First-principles data

## Ge2 Lu1 Mn2 (I4/mmm)
PBEsol results
Drude plasma frequency for carriers of each spin separately: 1.6 eV
Fermi-level DOS for each spin direction: 0.34 per eV per atom
electron–phonon coupling constant λ for each spin channel: 0.40
transport electron-phonon coupling constant for each spin channel: 0.42

## Te1 V1 (P4/nmm)
r2SCAN+rVV10 results
F_vib(50 K): 31 meV/atom
F_vib(100 K): 26 meV/atom
F_vib(200 K): 5 meV/atom
F_vib(298 K): -26 meV/atom
F_vib(600 K): -166 meV/atom
F_vib(1000 K): -410 meV/atom